First-principles data

gaseous CoO, name: cobalt monoxide by CCSD(T)//ωB97X-D3(BJ) (remark: not checked against measurements; a ground state's spin is unsure) → EA (adiabatic) 1.56 eV, anion vertical detachment energy 1.69 eV
gaseous SiEtCl, name: chloro(ethyl)silicon by PBE0-D3(BJ)//ωB97X-D3(BJ) (remark: this method's mean absolute error is over its lab check's limit) → EA (adiabatic) 1.00 eV
gaseous GeH3(OiPr), name: isopropoxygermane by B2GP-PLYP-D3(BJ)//ωB97X-D3(BJ) (remark: not checked against measurements; the ion is at best metastable) → EA (adiabatic) -0.72 eV, anion vertical detachment energy 1.15 eV
gaseous ZnMe(NiPr2), name: (diisopropylamido)(methyl)zinc by B2GP-PLYP-D3(BJ)//ωB97X-D3(BJ) (remark: not checked against measurements; the ion is at best metastable) → EA (adiabatic) -0.45 eV, anion vertical detachment energy 0.50 eV
gaseous PtI2, name: platinum diiodide by PBE0-D3(BJ)//ωB97X-D3(BJ) (remark: not checked against measurements) → EA (adiabatic) 3.44 eV
gaseous Mo(NtBu)Br2, name: dibromo(tert-butylimido)molybdenum by B2GP-PLYP-D3(BJ)//ωB97X-D3(BJ) (remark: not checked against measurements; a ground state's spin is unsure) → EA (adiabatic) 1.49 eV
gaseous RhI, name: rhodium monoiodide by B2GP-PLYP-D3(BJ)//ωB97X-D3(BJ) (remark: not checked against measurements) → EA (adiabatic) 1.68 eV
gaseous C4H2, name: butadiyne by r²SCAN-D4//ωB97X-D3(BJ) (remark: this method's mean absolute error is over its lab check's limit; the ion is at best metastable) → EA (adiabatic) 0.04 eV
gaseous ZnPh2, name: diphenylzinc by r²SCAN-D4//ωB97X-D3(BJ) (remark: not checked against measurements; the ion is at best metastable) → EA (adiabatic) 0.08 eV, anion vertical detachment energy 1.06 eV
gaseous BMe2(StBu), name: (tert-butanethiolato)dimethylborane by ωB97M-V//ωB97X-D3(BJ) (remark: not checked against measurements; the ion is at best metastable) → EA (adiabatic) -0.63 eV, anion vertical detachment energy 0.25 eV
gaseous CF3CFCF2CF3 by ωB97M-V//ωB97X-D3(BJ) (remark: not checked against measurements) → EA (adiabatic) 2.68 eV
gaseous Mg(EtCp)2, name: bis(ethylcyclopentadienyl)magnesium by B2GP-PLYP-D3(BJ)//ωB97X-D3(BJ) (remark: not checked against measurements; the ion is at best metastable) → EA (adiabatic) -0.29 eV, anion vertical detachment energy 0.88 eV
gaseous AlMe2(OiPr), name: isopropoxodimethylaluminium (DMAI) by r²SCAN-D4//ωB97X-D3(BJ) (remark: not checked against measurements; the ion is at best metastable) → EA (adiabatic) 0.09 eV, anion vertical detachment energy 0.86 eV
gaseous CuI, name: copper monoiodide by ωB97M-V//ωB97X-D3(BJ) (remark: not checked against measurements) → EA (adiabatic) 1.33 eV
gaseous RuBr(CO)2, name: bromodicarbonylruthenium by ωB97M-V//ωB97X-D3(BJ) (remark: not checked against measurements; unsure, as CCSD(T) disagrees) → EA (adiabatic) 2.56 eV
gaseous AlH(NMe2)2, name: bis(dimethylamido)hydridoaluminium by PBE0-D3(BJ)//ωB97X-D3(BJ) (remark: not checked against measurements; the ion is at best metastable) → EA (adiabatic) -0.06 eV, anion vertical detachment energy 0.85 eV
gaseous MoCl2(PMe3), name: dichloro(trimethylphosphine)molybdenum by B2GP-PLYP-D3(BJ)//ωB97X-D3(BJ) (remark: not checked against measurements; a ground state's spin is unsure) → EA (adiabatic) 0.81 eV, anion vertical detachment energy 1.53 eV
gaseous GaH3(thf), name: trihydrido(tetrahydrofuran)gallium by r²SCAN-D4//ωB97X-D3(BJ) (remark: not checked against measurements; the ion is at best metastable; a dipole-bound anion wouldn't show in this basis) → adiabatic electron affinity EA_ad (anion fragments into a weakly bound complex) -0.02 eV
gaseous Al(CH2Ph)Cl2, name: (benzyl)dichloroaluminium by ωB97M-V//ωB97X-D3(BJ) (remark: not checked against measurements) → EA (adiabatic) 0.94 eV, anion vertical detachment energy 2.06 eV
gaseous SiF2BrI, name: bromodifluoroiodosilane by PBE0-D3(BJ)//ωB97X-D3(BJ) (remark: not checked against measurements) → EA (adiabatic) 1.25 eV, anion vertical detachment energy 2.84 eV
gaseous C2F5CH2OH, name: 2,2,3,3,3-pentafluoro-1-propanol by ωB97M-V//ωB97X-D3(BJ) (remark: not checked against measurements) → adiabatic electron affinity EA_ad (anion fragments into a weakly bound complex) 0.22 eV
gaseous B(CF3)2, name: bis(trifluoromethyl)boron by ωB97M-V//ωB97X-D3(BJ) (remark: not checked against measurements; a ground state's spin is unsure) → EA (adiabatic) 2.11 eV, anion vertical detachment energy 2.46 eV
gaseous TaI, name: tantalum monoiodide by r²SCAN-D4//ωB97X-D3(BJ) (remark: not checked against measurements; includes a large, rough spin-orbit shift; a ground state's spin is unsure) → EA (adiabatic) 1.50 eV
gaseous Fe(CO)4(PH3), name: tetracarbonyl(phosphine)iron by B2GP-PLYP-D3(BJ)//ωB97X-D3(BJ) (remark: not checked against measurements; the double hybrid and the other functionals disagree; spin-contaminated) → adiabatic electron affinity EA_ad (anion fragments into a weakly bound complex) -1.05 eV